With HISS, we obtain for the (111) facet of Cl6 Re1 Tl2 (Fm-3m, #225) (5.6 Å thick film) (remark: not the ground state) a computed band gap of 3.55 eV.
With HSE06, we obtain for As1 P3 Rh4 Ti4 (P-43m, #215) a computed band gap of 1.70 eV.
With HISS, we obtain for a two-dimensional crystal of H1 I1 O1 Pb1 (C2/m, #12) (3-layer slab) a computed band gap of 3.15 eV.
Calculations on MoCo3Ge4 (R3) with PBEsol yield a computed band gap of 0.00 eV.
With WC, we obtain for Cu3 Ni1 Si2 Sr2 (P3m1, #156) a computed band gap of 0.00 eV.
Calculations on the (010) facet of N6 Ta1 Ti2 Zr3 (C2/m, #12) (14.0 Å thick film) with HISS yield a computed band gap of 0.00 eV.
Calculations on the (11-20) facet of In1 Se3 Y1 (R3c, #161) (3.5 Å thick film) with HSE06 yield a computed band gap of 1.39 eV.
With HSE06, we obtain for the (100) facet of sodium nickelate (NaNiO2) (Pmmn, #59) (7.0 Å thick film) (remark: doubtful) a computed band gap of 1.27 eV.
With HSE06, we obtain for Cd2GeSe4 (I-42m) a computed band gap of 2.27 eV.
Calculations on Nb1 Si2 Ta2 Zr1 (P4mm, #99) with PBEsol yield a computed band gap of 0.00 eV.
With HISS, we obtain for H1 N1 Sr1 (I4mm, #107) a computed band gap of 3.68 eV.
With r2SCAN+SOC, we obtain for the (101) facet of Ga1 Ru4 Y5 (P4/mmm, #123) (13.3 Å thick film) a computed band gap of 0.00 eV.